DFT results

InGaSe2 [No. 156], ε_[11-20] = -1.5%, uniaxial by rev-vdW-DF2 → calculated band gap Eg 0.34 eV
TaNb3P4 [C2], +2% uniaxial strain along [100] by PET-OMAD-S (machine-learned potential) → strain energy Es 6.327 meV/atom, axial stress under uniaxial loading (tensile positive) 6.497 GPa
BaSrZr2O6 [No. 123] by DFT-PBE (remark: doubtful) → formation energy -3.28 eV atom⁻¹
Mo2SeTe3, sheet by WC (remark: doubtful) → E_vac − E_VBM 5.13 eV